{"formula": "HfO₂", "case": "two-dimensional structure", "xc": "PBEsol", "height between the outermost atoms [Å]": 1.914, "lattice constant a [Å]": 3.208}
{"formula": "C₃NH₅Cl", "case": "two-dimensional structure", "xc": "HSE06", "height between the outermost atoms [Å]": 4.482, "lattice constant b [Å]": 8.839, "mean distance from the Cl site to its 3 nearest neighbours [Å]": 2.066}